DFT results

bare (111) face of copper, isopropoxodimethylaluminium adsorbed on a full inhibitor layer of acetylacetone (enol) (bound by Hacac → C5H7O2* + ½ H2; 2.7 per nm²), in-plane cell area 1.48 nm², pressure of the gas 10 Pa
functional: transition-state theory on r²SCAN+rVV10
remark: not checked against measurements; the inhibitors move aside, over an unknown barrier; with estimated vibrations
log10(equilibrium coverage) of the molecularly adsorbed species at 250 °C, as a fraction of sites and with reactions neglected: -2.4

bare (110) face of molybdenum, MoO2Cl2 adsorbed on a full inhibitor layer of pinacolborane (bound by HBpin → BC6H12O2* + ½ H2; 2.6 per nm²), less one molecule per cell,, in-plane cell area 1.54 nm², pressure of the gas 10 Pa
functional: transition-state theory on r²SCAN+rVV10
remark: not checked against measurements; with estimated vibrations
log10(equilibrium coverage) of the molecularly adsorbed species at 400 °C, as a fraction of sites and with reactions neglected: 0.0

amorphous TiO2 with 4.1 OH per nm², carrying the product of Mo(C6H6)2 → Mo(C6H6)* + C6H6, H2 adsorbed, 1.46 nm² cell, gas at 10 Pa
functional: transition-state theory on r²SCAN+rVV10
remark: not checked against measurements; one patch of a glass that a learned potential made; the precursor's own reaction is doubtful
log10(equilibrium coverage) of the molecularly adsorbed species at 250 °C, as a fraction of sites and with reactions neglected: -6.5

β-Si3N4(0001) with 6.0 OH and 6.0 NH per nm², carrying the product of O-H* + RuCpEt(CO)2 → O-Ru(C5H5)(CO)2* + C2H6, H2 adsorbed, 1.50 nm² cell, gas at 10 Pa
functional: transition-state theory on rev-vdW-DF2//r²SCAN+rVV10
remark: not checked against measurements; the slab has a lower form
log10(equilibrium coverage) of the molecularly adsorbed species at 250 °C, as a fraction of sites and with reactions neglected: -7.8

amorphous Al2O3 with 7.2 OH/nm², diethylzinc adsorbed on a full inhibitor layer of (dimethylamino)trimethylsilane (bound by SiMe3(NMe2) + H* → SiC3H9* + C2H7N; 2.7 per nm²), less one molecule per cell,, in-plane cell area 1.11 nm², pressure of the gas 10 Pa
functional: transition-state theory on ωB97M-V//r²SCAN+rVV10
remark: not checked against measurements; one patch of a glass that a learned potential made; the slab has a lower form; with estimated vibrations
log10(equilibrium coverage) of the molecularly adsorbed species at 250 °C, as a fraction of sites and with reactions neglected: -2.1

pristine TiN(100), MoCl5 adsorbed on a full inhibitor layer of phenylphosphonic acid (bound by PhPO3H2 → PC6H6O3* + ½ H2; 4.5 per nm²), less one molecule per cell,, in-plane cell area 1.78 nm², pressure of the gas 10 Pa
functional: transition-state theory on rev-vdW-DF2//r²SCAN+rVV10
remark: not checked against measurements; each molecule is taken to wait as the bound ion; the adsorbed precursor is ionized, so this holds only at about one per cell; with estimated vibrations
log10(equilibrium coverage) of the molecularly adsorbed species at 400 °C, as a fraction of sites and with reactions neglected: -1.5

amorphous HfO2 with 6.7 OH/nm², tetrakis(dimethylamido)hafnium adsorbed on a full inhibitor layer of dichlorodimethylsilane (bound by SiMe2Cl2 + H* → SiC2H6Cl* + HCl; 3.3 per nm²), less one molecule per cell,, in-plane cell area 1.19 nm², pressure of the gas 10 Pa
functional: transition-state theory on r²SCAN+rVV10
remark: not checked against measurements; one patch of a glass that a learned potential made; with estimated vibrations
log10(equilibrium coverage) of the molecularly adsorbed species at 250 °C, as a fraction of sites and with reactions neglected: -8.8

bare (110) face of tungsten, dimethylbis(methylcyclopentadienyl)hafnium adsorbed on a full inhibitor layer of (dimethylamino)trimethylsilane (bound by SiMe3(NMe2) → SiC5H14N* + ½ H2; 2.0 per nm²), less one molecule per cell,, in-plane cell area 1.48 nm², pressure of the gas 10 Pa
functional: transition-state theory on optB88-vdW//r²SCAN+rVV10
remark: not checked against measurements; with estimated vibrations
log10(equilibrium coverage) of the molecularly adsorbed species at 250 °C, as a fraction of sites and with reactions neglected: -0.3

bare (0001) face of ruthenium, bis(cyclopentadienyl)dimethylhafnium adsorbed on a full inhibitor layer of aniline (bound by aniline → C6H6N* + ½ H2; 1.9 per nm²), less one molecule per cell,, in-plane cell area 1.57 nm², pressure of the gas 10 Pa
functional: transition-state theory on optB88-vdW//r²SCAN+rVV10
remark: not checked against measurements; with estimated vibrations
log10(equilibrium coverage) of the molecularly adsorbed species at 250 °C, as a fraction of sites and with reactions neglected: -2.2

bare TiSi2 (C54) (001), (cyclopentadienyl)trimethoxohafnium adsorbed, in-plane cell area 1.57 nm², pressure of the gas 10 Pa
functional: transition-state theory on r²SCAN+rVV10
remark: not checked against measurements; the slab has a lower form
log10(equilibrium coverage) of the molecularly adsorbed species at 250 °C, as a fraction of sites and with reactions neglected: 0.0

hydroxylated monoclinic ZrO2(-111), with 4.5 bridging OH per nm², carrying the product of Ru(chd)(CO)3 → Ru(chd)(CO)2* + CO, H2 adsorbed, 1.33 nm² cell, gas at 10 Pa
functional: transition-state theory on ωB97M-V//r²SCAN+rVV10
remark: not checked against measurements
log10(equilibrium coverage) of the molecularly adsorbed species at 250 °C, as a fraction of sites and with reactions neglected: -7.6

bare cubic TaN(100), distorted, MoO2Cl2 adsorbed on a full inhibitor layer of pyridine (bound by pyridine → C5H4N* + ½ H2; 5.2 per nm²), less one molecule per cell,, 1.54 nm² cell, gas at 10 Pa
functional: transition-state theory on optB88-vdW//r²SCAN+rVV10
remark: not checked against measurements; its electronic state is in doubt; the ideal slab's distortion is peculiar to this cell; with estimated vibrations
log10(equilibrium coverage) of the molecularly adsorbed species at 400 °C, as a fraction of sites and with reactions neglected: 0.0

model SiOCH surface (methylated a-SiO2, 2.8 Si-CH3 and 1.4 OH per nm²) bearing O-WCl4* formed from O-H* and WCl5 with release of HCl, H2 adsorbed, in-plane cell area 1.45 nm², pressure of the gas 10 Pa
functional: transition-state theory on rev-vdW-DF2//r²SCAN+rVV10
remark: not checked against measurements; one patch of a glass that a learned potential made; the reference surface relaxed to a lower form; the slab may have a lower form
log10(equilibrium coverage) of the molecularly adsorbed species at 250 °C, as a fraction of sites and with reactions neglected: -6.9

Si(100)-(2×1) with one Si–NH2 and one Si–H per dimer and all Si–NH2 sites along the same edge of the row, bis(cyclopentadienyl)ruthenium adsorbed, in-plane cell area 1.18 nm², pressure of the gas 10 Pa
functional: transition-state theory on HSE06-D3(BJ)//r²SCAN+rVV10
remark: not checked against measurements
log10(equilibrium coverage) of the molecularly adsorbed species at 250 °C, as a fraction of sites and with reactions neglected: -6.5

bare Co(0001), H2O adsorbed on a full inhibitor layer of butylphosphonic acid (bound by BuPO3H2 → PC4H10O3* + ½ H2; 5.4 per nm²), 1.47 nm² cell, gas at 10 Pa
functional: transition-state theory on r²SCAN+rVV10
remark: this method missed its lab check on layers' densities and losses
log10(equilibrium coverage) of the molecularly adsorbed species at 250 °C, as a fraction of sites and with reactions neglected: -10.8

amorphous Ta2O5 with 4.7 OH/nm², MoCl5 adsorbed on a full inhibitor layer of trimethoxy(propyl)silane (bound by Si(nPr)(OMe)3 + H* → SiC5H13O2* + CH4O; 1.6 per nm²), less one molecule per cell,, in-plane cell area 1.27 nm², pressure of the gas 10 Pa
functional: transition-state theory on r²SCAN+rVV10
remark: not checked against measurements; one patch of a glass that a learned potential made; the slab has a lower form; with estimated vibrations
log10(equilibrium coverage) of the molecularly adsorbed species at 400 °C, as a fraction of sites and with reactions neglected: -3.2